According to r2SCAN0, Sb on the Te site (SbTe) (site 2 of 2) in ordered PbSe0.25Te0.75 (P4/mmm, #123) (8.33% Sb) (remark: doubtful) has a net spin moment of the cell of 0.249 μB and a largest spin moment on one atom of 0.066 μB.